Formula, Case, Method, Remark, Segregation energy from the same sort of site in bulk RuAl (negative if bound) (most stable site) [eV]
Ti substituting for Al at the Σ5 (310)[001] symmetric tilt grain boundary in CsCl-type RuAl, 1.18 solute atoms per nm², DFT-PBEsol, not checked against measurements; the solute's site lies off the boundary plane, 0.11